Experiment gives Mn3ZnC (Pm-3m) an ordered moment of 1.6 μB (cubic, for Mn, ferromagnetic cubic phase, between 233 K and 380 K).
Task: estimate the PW91 result for cubic antiperovskite Mn₃ZnC.
Answer: density of states within about 0.2 eV of the Fermi energy 0.649 states/eV per atom, spin polarization around the Fermi energy -34.31 % and maximum local spin moment 2.215 μ_B

Task: estimate the PBE result for Sr₂ScTaO₆ (space group C2/c, no. 15) (remark: doubtful).
Answer: hole effective mass (harmonic mean over directions) 1.931 m_e

Task: estimate the PBEsol result for TiHf2Si6 (space group C222).
Answer: E_form -0.60 eV/atom

Task: estimate the TPSS result for barium carbide (space group P6/mmm, no. 191).
Answer: V/N 12.4 Å³/atom